Calculated properties

Formula, Symmetry, Case, observed, Theory, Remark, Electron affinity [eV]
zinc-blende SiGe (110) surface, #216, 7.8 Å film with H-terminated surfaces, -, LDA, -, 3.33
Mg₂CdO₃ (010) surface, #71, t_film = 4.4 Å, -, rVV10, -, 3.56
alpha-quartz silicon dioxide (0001) surface, #154, t_film = 5.5 Å, SiO2 (phase not stated): electron affinity = 0.9 eV, HSE06@PBE, -, 4.21
Ga2TeSe, R3m, "sheet, 1 layer", -, SCAN, doubtful, 3.71
CsKF₂ (110) surface, #123, t_film = 11.7 Å, -, PBE, -, 0.79
Al5P2As3, Cm, "(010) surface, 5.9 Å film", -, PBE, -, 5.06
Zn₄SSe₃ (11-20) surface, #160, t_film = 9.8 Å, -, r2SCANh, -, 3.26
HfZrO₄ (HZO), #65, "(010) surface, t_film = 10.4 Å", -, PBEsol, -, 3.98
SrCaPCl (110) surface, #123, t_film = 6.1 Å, -, rSCAN, -, 2.29
Ta₂O₅ (tantala), #65, "(010) surface, t_film = 6.5 Å", Ta2O5 (phase not stated): electron affinity = 3.3 eV, r2SCAN, -, 3.50
rock-salt lithium iodide (110) surface, -, t_film = 4.3 Å, LiI (Fm-3m): electron affinity = 1.4 eV, r2SCAN, -, 1.80
beta-PtI2, P21/c, "(001) surface, 10.0 Å film", -, LDA, -, 5.24
Ga₂S₃ (gallium sesquisulfide), #44, "(110) surface, t_film = 13.7 Å", -, PBE, -, 4.05
WMoS₂Te₂, #6, "2D form, 1L", -, optB86b-vdW, doubtful, 5.00
GaAl4PAs4, R3m, "(11-20) surface, 8.0 Å film", -, PBE, -, 4.17
LiH (lithium hydride), #225, "(110) surface, t_film = 9.8 Å", -, PBE, -, 1.32